r2SCAN+rVV10 predicts that Ag2SbTe3 (space group Immm) has a calculated band gap of 0.00 eV.
r2SCAN+rVV10 gives BiIn4Te3 (space group R-3m) a density of 7.34 g/cm³, an energy above competing phases of 40 meV/atom, a cohesive energy of 2.88 eV/atom and a states at Fermi level of 0.31 per eV per atom.
r2SCAN's bands fitted to HSE06's (with spin-orbit coupling) gives AgInTeSe (space group I212121) (temperature: 600, bands: hse06, carriers: electrons, doping: 19) a band gap of the bands used, in HSE06 with spin-orbit coupling of 0.81 eV.
DD-r2SCANH gives CaAl2O4 (space group P21/m) a calculated band gap of 8.68 eV.
hybrid DFT (HSE06) gives Mn3Si2Se6 (space group P-31c) a calculated band gap of 2.19 eV.
DFT (r2SCAN) predicts that AuCrSe2 (space group R-3m) has a largest atomic moment of 2.89 μB, a magnetisation of 0.00 T and a lead of parallel spins over the best other order of -3 meV per magnetic atom.
DFT (PBEsol) predicts that Ho5Tl2Sb2 (space group Cmce) has a bulk modulus of 70 GPa.
phonons alone in PBEsol, with the spins held in order, at 300 K predicts that Mn2CoGe3 (space group Cmmm) has a phonon-limited mean free path of electrons at 300 K of 4.8 nm and a phonon-limited resistivity at 300 K of 39.81 μΩ cm.
DFT (r2SCAN) predicts that Ba2InO3Cl (space group P4/nmm) (temperature: 300) has a lattice thermal conductivity along c at 300 K by the Boltzmann equation in r2SCAN of 0.93 W/(m K).
DFT (r2SCAN) predicts that Na5SbO5 (space group C2/m) has a bulk modulus of 72 GPa.
r2SCAN+rVV10 gives SrTh2Te5 (space group P21/c) a density of 7.36 g/cm³, an energy above competing phases of -14 meV/atom and a cohesive energy of 4.99 eV/atom.
DFT (r2SCAN) predicts that Y2NiIn2Sn4 (space group Cmmm) has a bulk modulus of 67 GPa.
r2SCAN+rVV10 gives In2SnSe4 (space group C2/m) a bulk modulus of 46 GPa.
r2SCAN+rVV10 gives the (221) surface of MgNi2Sb (space group Fm-3m) (no spin) (remark: perhaps lowered by a distortion) a surface energy of 1.14 J/m2.
AMSET without the carriers' screening of phonons (r2SCAN's bands fitted to HSE06's, with spin-orbit coupling) gives Ca3CdO4 (space group Pmmn) a mobility of holes at 900 K by AMSET of 1 cm²/(V s), a peak power factor with holes at 900 K by AMSET of 6.1 μW/(cm K²), a Seebeck coefficient with 10¹⁹ holes per cm³ at 900 K by AMSET of 583 μV/K, a peak figure of merit with holes at 900 K for an assumed lattice of 0.46, a mobility of holes at 900 K by AMSET along the second-best axis of 0.0 cm²/(V s) and a rate at which polar phonons scatter holes in the pure crystal at 900 K of 757.6 per ps.
DFT (r2SCAN) predicts that Nb4CoSi (space group P4/mcc) has a density of 7.97 g/cm³, an energy above competing phases of 25 meV/atom, a cohesive energy of 6.20 eV/atom and a states at Fermi level of 0.87 per eV per atom.
DFT (r2SCAN) predicts that ZnAl2SnP4 (space group I-42m) has a density of 3.49 g/cm³, an energy above competing phases of 3 meV/atom and a cohesive energy of 3.69 eV/atom.
Boltzmann equation in PBEsol predicts that CuPdS2 (space group Pmna) (temperature: 300) (remark: without scattering by electrons; metallic, and in good metals electrons carry most of the heat; the lattice part leaves out scattering by electrons, so may be too high) has a mean lattice thermal conductivity at 300 K by the Boltzmann equation in PBEsol of 13.70 W/(m K), a lattice thermal conductivity in its worst direction at 300 K by the Boltzmann equation in PBEsol of 11.73 W/(m K) and a ratio of the best direction's lattice thermal conductivity to the worst's at 300 K by the Boltzmann equation in PBEsol of 1.39.
r2SCAN with independent particles and HSE06's gap, at long wavelengths predicts that four-layer Aurivillius SrBi4Ti4O15 (space group Cmc21) has a long-wave birefringence by independent particles of 0.057 and a long-wave refractive index by independent particles of 2.31.
DFT (r2SCAN) predicts that the (321) facet of La12Ni6Zn (space group Im-3) (no spin) (remark: perhaps lowered by a distortion) has a surface energy of 0.88 J/m2.
DFT (r2SCAN) gives Mg3WN4 (space group Pmn21) a lattice thermal conductivity along a at 300 K by the Boltzmann equation in r2SCAN of 38.73 W/(m K), a lattice thermal conductivity along b at 300 K by the Boltzmann equation in r2SCAN of 31.69 W/(m K), a lattice thermal conductivity along c at 300 K by the Boltzmann equation in r2SCAN of 41.82 W/(m K), a free path beyond which half of the heat is carried at 300 K by the Boltzmann equation in r2SCAN of 206.8 nm, a mean lattice thermal conductivity with one isotope of each element at 300 K by the Boltzmann equation in r2SCAN of 38.81 W/(m K) and a share of the heat-carrying phonons' scattering that is by four-phonon collisions at 300 K by the Boltzmann equation in r2SCAN of 2.2 %.
isotropic Eliashberg theory in r2SCAN predicts that Sr3Mg6In5 (space group Immm) has a superconducting temperature by isotropic Eliashberg theory of 1.3 K.
DFT (r2SCAN) predicts that TiTa2Mo (space group Immm) has a bulk modulus of 186 GPa.
DFT (r2SCAN) gives HoMn2Al2C (space group P4/mmm) a bulk modulus of 139 GPa.
r2SCAN+DMFT at 600 K with a fixed double counting gives L12 FeNi3 a resistivity's change with a tenth of the assumed scattering rate of 20 % and a paramagnet's electronic thermal conductivity at 600 K by DMFT of 18.6 W/(m K).
r2SCAN+U predicts that α-Cu(IO3)2 has a shear modulus of 21 GPa and a Young's modulus of 52 GPa.
DFT (r2SCAN) gives cubic Ho2Ge2O7 (remark: 4f moments left out) a net moment of 0.00 μB/atom.
TASK predicts that ZrSeS (space group P3m1) has a calculated excess of the least direct gap over the band gap in TASK of 0.61 eV.
Boltzmann equation in r2SCAN predicts that NaScS2 (space group R-3m) has a share of the lattice thermal conductivity that is tunnelling between modes at 300 K by the Boltzmann equation in r2SCAN of 2.00 %, a ratio of the best direction's lattice thermal conductivity to the worst's at 300 K by the Boltzmann equation in r2SCAN of 2.48, a lattice thermal conductivity in its worst direction at 300 K by the Boltzmann equation in r2SCAN of 3.25 W/(m K), a mean width of the phonons, as a share of their frequency, at 300 K by the Boltzmann equation in r2SCAN of 1.40 %, a mean lattice thermal conductivity at 300 K by the Boltzmann equation in r2SCAN of 6.44 W/(m K) and a mean lattice thermal conductivity in r2SCAN at 300 K in grains of 20 nm of 3.7 W/(m K).
DFT (r2SCAN) predicts that Bi2O2(C4O4) (space group C2/m) has an energy of formation of -0.88 eV/atom.
r2SCAN+rVV10 gives DySiO (space group R-3m) a volume of 17.0 Å³/atom.
r2SCAN+U predicts that manganotapiolite (MnTa2O6) has a free path beyond which half of the heat is carried at 300 K by the Boltzmann equation in r2SCAN+U of 22.5 nm and a share of the heat-carrying phonons' scattering that is by four-phonon collisions at 300 K by the Boltzmann equation in r2SCAN+U of 11.0 %.